compound  system  theory  remark  result
β-Si3N4(0001) with 6.0 NH2 and 6.0 NH per nm²  those unreacted N-H bonds that were held in place (21 per cell) around the step N-H* + Si(nPr)(OMe)3 → N-Si(nPr)(OMe)2* + MeOH, 1.5 nm² cell  finite-field PBEsol  not checked against measurements; each bond is taken as a local mode  total IR intensity of their stretching modes before the reaction step (electric field normal to the surface) 231 km/mol
α-cristobalite SiO2(101) surface with 4.9 single silanol groups per nm²  those unreacted O-H bonds that were held in place (5 per cell) around the step O-H* + Ir(EtCp)(cod) → O-Ir(cod)* + EtCpH (cod = 1,5-cyclooctadiene), A_cell = 1.6 nm²  finite-field PBEsol  not checked against measurements; another conformer than in r2SCAN+rVV10; the product may have lower forms; each bond is taken as a local mode  integrated molar absorption coefficient summed over their IR stretching bands (after the step, field normal to the surface) 25 km/mol